Simulation summary

At the PBE0-D3(BJ)//ωB97X-D3(BJ) level, gaseous HfClBr (name: bromochlorohafnium) shows a ΔE(singlet → triplet) excluding zero-point energy of 0.27 eV.
At the harmonic transition-state theory on rev-vdW-DF2 level, the reaction Al(CH3)3* → Al(CH3)2* + CH3* on Mo(110) precovered with 10.7 F per nm² (1.12 nm² cell) (remark: this method missed its lab check on clean surfaces' barriers; the layer rearranges into a higher form than its reference, and a lower one may exist; the layer has a lower arrangement that the search missed; the saddle has no imaginary mode on a rigid slab; may be too fast, as any rise to the separated fragments isn't counted) shows a log10 k$_{fwd}$ (s⁻¹) at 200 °C of 10.3, a log10 k$_{fwd}$ (s⁻¹) at 300 °C of 10.7 and a log10 k$_{fwd}$ (s⁻¹) at 400 °C of 11.0.
At the ωB97M-V//r²SCAN+rVV10 level, the reaction O-[C5H15N2Si]* + Hf(NMe2)4 → O-Hf(NMe2)3* + [C5H15N2Si]NMe2 (Hf(NMe2)4 = tetrakis(dimethylamido)hafnium) at a full inhibitor layer of tris(dimethylamino)(methyl)silane (bound by SiMe(NMe2)3 + H* → SiC5H15N2* + C2H7N; 1.4 per nm²), less one molecule per cell, on amorphous SiO$_2$ film surface with an areal OH density of 4.1/nm² (slab cell with a surface area of 1.45 nm²) (remark: not checked against measurements; one patch of a glass that a learned potential made; the slab has a lower form) shows a transition-state energy relative to the separated reactants of 0.39 eV, an energy barrier with respect to the adsorbed state of 1.64 eV, a ΔE$_{rxn}$ (separated reactants → adsorbed products) of -0.63 eV and an overall energy change of reaction from isolated reactants to isolated products of -0.18 eV.
According to LAK on r²SCAN geometries, a Ga atom (bonded to 5 O at 1.89 to 2.14 Å) in amorphous InGaZnO4 of low density (5.53 g/cm³) (defect-free, quenched sample 3) (remark: such values missed their lab check; a learned potential made the glass) has a ⁷¹Ga quadrupolar coupling constant C_Q of 11.7 MHz.
At the ωB97M-V//PBE0-D3(BJ) level, the gas-phase reaction Pd(Me-amd)2 → Pd(Me-amd) + Me-amd (Me-amd: N,N'-dimethylacetamidinato) (remark: not checked against measurements; unsure, as CCSD(T) disagrees) shows a bond dissociation energy at 298 K (as an enthalpy) of 317.4 kJ mol⁻¹, a Gibbs free energy of reaction at 298 K and 1 bar of 251 kJ mol⁻¹, a Gibbs free energy of reaction at 500 K and 1 bar of 204 kJ mol⁻¹ and a Gibbs free energy of reaction at 700 K and 1 bar of 156 kJ mol⁻¹.
According to RPBE//rev-vdW-DF2, N(CH$_3$)$_3$(ads) → CH$_3$N(CH$_2$)CH$_3$(ads) + H(ads) on the Ru(0001) surface (remark: not checked against measurements) has a reaction energy at infinite separation of the adsorbed species of -0.15 eV.
According to harmonic transition-state theory on RPBE//rev-vdW-DF2, the reaction SiBrN(CH3)2* → SiN(CH3)2* + Br* on Si-terminated hexagonal MoSi2(10-11) (remark: the surface itself rearranges) has a log10 of the reverse rate coefficient in s⁻¹ per surface site at 300 °C, for unit coverages of the reacting species of 4.1.
According to TASK on r²SCAN+rVV10 geometries, a RhAl(001)/PbTiO$_3$(001)/RhAl(001) capacitor (P4mm film, Rh-terminated electrodes) under short-circuit boundary conditions (17-cation-layer film, PbO termination, CsCl-structured RhAl strained to the film lattice, abrupt monodomain model) (remark: the same calculation in r2SCAN+rVV10 missed its lab check; the electrode is strained by up to 7.8%; includes any change in the interface's bonding) has a change in electron Schottky barrier height on polarization reversal (P away from minus toward the electrode) of 0.35 eV.
According to PBE0-D3(BJ)//ωB97X-D3(BJ), the gas-phase dissociative electron attachment e⁻ + SiMe(OMe) → SiMe + OCH3⁻ (remark: not checked against measurements) has an E$_{th}$ (thermochemical, 0 K) of 3.10 eV.
According to r²SCAN+rVV10, the coincidence interface of Pnma NiSi(010) with Ta-terminated WC-type TaN(0001) (surface cell ratio 5:19, misorientation 7.4°, ε1 = 3.5% and ε2 = -3% in TaN) (remark: not checked against measurements; an idealized interface; the partner is strained, as a thick film wouldn't be; a lower structure may exist) has a work of separation for cohesive failure in the NiSi, leaving its interfacial layer bonded to the other side of 3.64 J m-2.
According to HSE06 on r²SCAN geometries, an In atom (bonded to 6 O; 3.49 Å from the defect) at interstitial H (charge -1; as H on metal; nearest metals In at 1.8 Å, In at 1.9 Å, Ga at 2.8 Å, Ga at 3.2 Å and In at 3.5 Å) in amorphous In-Ga oxide (In:Ga = 3:1) (remark: such values missed their lab check, which had only other elements; a learned potential made the glass; usually not the lowest form at this charge; the sign means little, as η is near 1) has a ¹¹⁵In quadrupolar coupling constant C_Q of -245 MHz.
At the transition-state theory on HSE06-D3(BJ)//r²SCAN+rVV10 level, the reaction Si2H6(g) + H* → SiH3* + SiH4(g) (exchange with a surface group; the molecule's Si atom gives one of its own H atoms to the leaving group, and takes the surface's) at a surface Si atom on H-covered Si(001)-2×1, strained by −3.0% in its plane (lateral cell area of 2.22 nm²) (remark: not checked against measurements) shows a log10 r (r in s⁻¹ per free site), from the gas phase at 1 Torr and 400 °C of -8.0, a log10 r (r in s⁻¹ per free site), from the gas phase at 1 Torr and 600 °C of -5.5, a log10 r (r in s⁻¹ per free site), from the gas phase at 1 Torr and 800 °C of -3.9, a log10 r (r in s⁻¹ per free site), from the gas phase at 1 Torr and 1000 °C of -2.8, a log k (base 10, s⁻¹) referenced to the adsorbed state, T = 400 °C of -0.7 and a log k (base 10, s⁻¹) referenced to the adsorbed state, T = 600 °C of 2.4.